PET-MAD, harmonic, on a structure that the potential relaxed and DFT didn't gives Zn3TiO5 in Pmn21 a lowest optical phonon at Γ (negative if imaginary) by a learned potential of -114 cm⁻¹, a highest phonon at Γ without the LO shift by a learned potential of 721 cm⁻¹, a lowest phonon among the waves that double the cell (negative if imaginary) by a learned potential of -114 cm⁻¹, a most imaginary phonon (negative, or 0 if there is none) by a learned potential of -114 cm⁻¹ and a top of the phonon spectrum by a learned potential of 745 cm⁻¹.